DFT results

Q: What does rev-vdW-DF2 give for the band of the bend of OH bonded to Hf and Si (one mode per cell) at the reacting site after the step O-HfCl3* + tBuOH → O-HfCl2(OtBu)* + HCl (earlier: HfCl4 binds at O-H and loses Cl as HCl) on Q³ α-cristobalite SiO2(101) surface (4.9 SiOH nm⁻²) (cell area 1.6 nm²) (remark: not checked against measurements; the product may have lower forms)?
A: The out-of-plane IR intensity per cell is 190 km/mol.